At the r2SCAN+rVV10 level, a-Ge0.08Te0.2Se0.72 (remark: a learned potential made the glass) shows a density of 4.620 g/cm³, a Young's modulus of 14.5 GPa, a mean coordination of 2.24, a mean bond length of 2.471 Å and a formation energy of 0.0277 eV/atom.
At the r2SCAN+rVV10 level, a-Zr0.5Nb0.35Ti0.15O2.175 (remark: a learned potential made the glass) shows a density of 5.033 g/cm³, a Young's modulus of 115 GPa, a mean coordination of the cations of 6.20, a mean bond length of 2.061 Å and a formation energy of -3.30 eV/atom.
According to r2SCAN+rVV10, a-Sn0.14Ge0.43Se0.43 (remark: a learned potential made the glass) has a density of 5.195 g/cm³, a Young's modulus of 38.8 GPa, a mean coordination of 3.16, a mean bond length of 2.574 Å and a formation energy of -0.136 eV/atom.
At the DFT (r2SCAN) level, a-Co0.76B0.24 (remark: a learned potential made the glass) shows a density of 8.295 g/cm³, a mean coordination of 12.2, a mean bond length of 2.382 Å and a formation energy of 0.0155 eV/atom.